Computed values

[r2SCAN+rVV10] YAsS (space group Pnma): plasmonic figure of merit −ε′/ε″ at 633 nm = 0.09, R(633 nm) = 50 %